First-principles data

| Compound | Case | Method | ⁶⁹Ga quadrupole coupling constant [MHz] | Voronoi atomic spin population ρ [electrons] |
|---|---|---|---|---|
| wurtzite GaN | As–P complex (As_N–P_N), charge +1, spin 1/2, about C1 symmetry, nucleus: Ga with 3 N at 1.92 Å and 1 As at 2.35 Å, 2.35 Å from the atom with the most spin | DD-PBE0 on HSE06 geometries | 30.4 | 0.069 |